1. Si (Fd-3m), interstitial Pt at the 30° Shockley partial, Burgers vector 1/6⟨112⟩, line along ⟨110⟩, glide plane (111), core structure: glide set, with its core atoms paired along the line, one defect per 15.4 Å of line: r2SCAN d$_{NN}$(Pt), bulk, q = 0 2.40 Å, Löwdin atomic charge on Pt in the bulk (q = 0) 0.32 e, relaxation volume Ω$_{rel}$ in the bulk for charge state 0 14.0 Å3